DFT results

## Hf12IrPt3 [Fm-3]
DFT (PBEsol) results
volume: 18.8 Å³ per atom